Within DFT-LDA, the (001) surface of Rb2CaH4 in I4/mmm (7.3 Å film) is found to have an ionization potential of 4.23 eV.

A (100)-oriented surface of tetragonal HfO₂ (12.6 Å thick film) was studied in DFT (PBEsol), where its ionization potential equals 5.54 eV.

Within vdW-DF, a two-dimensional crystal of ordered In₀.₅Ga₀.₅S in R3m (2 layers thick) (remark: doubtful) is found to have an ionization potential of 6.41 eV.

Within r²SCAN+rVV10, a two-dimensional crystal of Janus SnSSe in P3m1 (4 layers thick) (remark: doubtful) is found to have an ionization potential of 6.66 eV.